crystal, space group, theory, result
Ag3TaS4, Pmn21, r2SCAN, density ρ 5.60 g/cm^3; decomposition energy (negative if stable) 5 meV/atom; cohesive energy 4.12 eV/atom
Sr2NiH4, C2/m, r2SCAN, density ρ 3.70 g/cm^3; decomposition energy (negative if stable) 49 meV/atom; cohesive energy 3.03 eV/atom
ZnCoCrO4, P-4m2, r2SCAN+U, density ρ 5.78 g/cm^3
NiCo2O2(BO3), P2/m, r2SCAN, density ρ 5.50 g/cm^3; decomposition energy (negative if stable) 35 meV/atom; cohesive energy 5.45 eV/atom